rev-vdW-DF2 run on reaction Ir(C2H4)2(Cp)* → Ir(C2H4)(Cp)* + C2H4* on Ir(211) precovered with 7.7 O per nm², 1.82 nm² of surface per periodic cell finished: Ir-C distance in the transition state (breaking bond) = 2.84 Å, magnitude of the transition state's imaginary frequency (rigid slab) = 78 cm-1, net Bader charge on the adsorbate in the transition state = 1.30 e, zero-point correction to the forward barrier = -0.03 eV